Compound & System & Theory & Remark & E_f [eV atom⁻¹] \\
\hline
orthorhombic silver(II) fluoride & atomically thin sheet, 1 layer thick & DFT-r2SCAN & doubtful: it includes the strain energy of another functional's geometry & -1.20 \\